Q: What does PET-MAD-S 1.6 (machine-learned potential) give for Ca3CTe (space group Pm-3m) (-2.25% uniaxial deformation along [001], cell otherwise fixed)?
A: The energy relative to the unstrained cell is 4.661 meV/atom and the uniaxial stress, positive in tension is -2.773 GPa.